OH-terminated amorphous Ta2O5 (4.7 OH nm⁻²), reaction [C4H9O3P]H* + MoCl5 → [C4H9O3P]MoCl4* + HCl at a full inhibitor layer of butylphosphonic acid (bound by BuPO3H2 + OH* → PC4H10O3* + H2O; 4.7 per nm²), A = 1.27 nm², P = 10 Pa
functional: transition-state theory on rev-vdW-DF2//r²SCAN+rVV10
remark: not checked against measurements; an unconfirmed saddle; one patch of a glass that a learned potential made; the slab has a lower form; with estimated vibrations
Arrhenius activation energy of the reaction from the adsorbed state (400 °C): 2.41 eV
log10 of the rate constant of the reaction from the adsorbed state in s⁻¹ (400 °C): -5.2
log10 of the reaction probability per collision (400 °C): -18.8

planar-constrained hexagonal h-AlN with 33.3% of the cations replaced by Mg and 16.7% by V, 0 GPa, Al24Mg16V8N48 quasirandom supercell, single configuration
functional: r²SCAN+rVV10
remark: not checked against measurements
lattice constant a: 3.392 Å
lattice constant c: 4.168 Å

β-Ga2O3 [C2/m], vacancy of Ga, in its lowest form at each charge
functional: DFT (r2SCAN)
remark: not checked against measurements
lowest principal value of the elastic dipole (positive if it expands the crystal) (charge -3, Fermi level at the valence band top): -5.5 eV
middle principal value of the elastic dipole (positive if it expands the crystal) (charge -3, Fermi level at the valence band top): 6.9 eV
highest principal value of the elastic dipole (positive if it expands the crystal) (charge -3, Fermi level at the valence band top): 10.3 eV

PH3 adsorbed on chlorinated monoclinic HfO2(-111), with 2.3 terminal Cl and 6.9 bridging Cl per nm², coverage 0.76 per nm², intact
functional: r²SCAN+rVV10
shortest nonbonded distance from adsorbate P to surface Cl: 3.60 Å
largest change in P-H bond length on adsorption: -0.002 Å

excess Ga atom in non-crystalline AlN, for q = +2, averaged over cells with only the lowest-energy site of each counted
functional: DFT (r2SCAN)
remark: a learned potential made the glass; charge or spin leaves the guest in some cells
Bader charge of Ga: 1.15 e
net spin moment: 1 μB

the gas-phase reaction GeEtCl3 → GeCl3 + Et
functional: a collision-limit estimate on CCSD(T)//PBE0-D3(BJ)
remark: not checked against measurements
log10 of an upper bound on the high-pressure rate constant in s⁻¹ (200 °C): -16.4
log10 of an upper bound on the high-pressure rate constant in s⁻¹ (300 °C): -10.1
log10 of an upper bound on the high-pressure rate constant in s⁻¹ (400 °C): -5.7

reaction Ru(PhEt)(chd)* → Ru(cyclo[CH2CHCHCHCHCH])(PhEt)* + H* on Ru(0001) precovered with 7.5 NH per nm², 1.59 nm² cell, PhEt: ethylbenzene, chd: 1,3-cyclohexadiene
functional: harmonic transition-state theory on RPBE//rev-vdW-DF2
remark: any barrier to entering the layer is left out; may be too fast, as any rise to the separated fragments isn't counted
log10 of the reaction probability per collision from the gas (300 °C, if the layer doesn't block it): -20.0

gas-phase dissociative ionization e⁻ + Mo(PhEt)(CO) → Mo(PhEt) + CO⁺ + 2 e⁻, PhEt: ethylbenzene
functional: PBE0-D3(BJ)//ωB97X-D3(BJ)
remark: not checked against measurements
thermochemical threshold energy at 0 K: 16.20 eV

Dy-doped polar orthorhombic HfO2 (Pca2₁) with Dy on 12.5% of cation sites and charge-compensating vacancies on 3.12% of O sites, unstressed, one Hf28Dy4O62 SQS, uniform polarization inversion, polar → tetragonal → reversed polar
functional: r²SCAN+rVV10
remark: this method missed its lab check; real films switch at far lower fields
intrinsic coercive field from the path's steepest slope (forward): 9.8 MV/cm
intrinsic coercive field from the path's steepest slope (backward): 2.6 MV/cm

CoSi2 [Fm-3m], interstitial Al
functional: DFT (r2SCAN)
remark: not checked against measurements
formation energy relative to that of Al's most stable site (extreme Co-rich limit, where a native defect costs no energy): 1.05 eV
formation energy relative to that of Al's most stable site (extreme Si-rich limit, where a native defect costs no energy): 0.58 eV
formation energy relative to that of Al's most stable site (chemical potentials midway between their two extremes): 0.81 eV

Ta2Si [I4/mcm], Ta on Si's site paired with one Si vacancy
functional: RPBE
remark: the same calculation in r2SCAN missed its lab check on diffusion in compounds
migration barrier (along c): 2.21 eV
activation energy of diffusion, formation plus migration (along c, stoichiometric crystal at 300 °C): 7.09 eV
migration barrier counted from the lowest metastable state on its path (along c): 1.50 eV

reaction of [Pt(NH3)(H2O)3]²⁺ with NH3 in water to give [Pt(NH3)2(H2O)2]²⁺ and H2O
functional: r²SCAN-D4/SMD//B3LYP-D4 with no outer waters
remark: the same calculation in ωB97M-V/SMD missed its lab check; the method's mean absolute error on like measurements is 8.8 log units
log10 of the binding constant at 25 °C: 16.2